[HISS] near-interface V_O, amorphous HfO2 on 1L MoS2, z = 1.6 Å into a-HfO2 (z = 0 at interface 2), bonding neighbors: 3 Hf (remark: one site in one model; shallow levels aren't counted; the defect moves or rebonds away from this site; a lower structure may be missing): stable charge state across the band gap of monolayer MoS2 = 2 e
[optB88-vdW//rev-vdW-DF2] MoF6 on the Si-terminated (110) surface of Mo3Si precovered with 17.7 Mo/nm², in-plane cell area 1.35 nm² (remark: the same calculation in rev-vdW-DF2 missed its lab check on clean surfaces; it may split as it lands; it binds differently on the clean surface): weakening of adsorption relative to the clean surface (positive if weaker) = -3.46 eV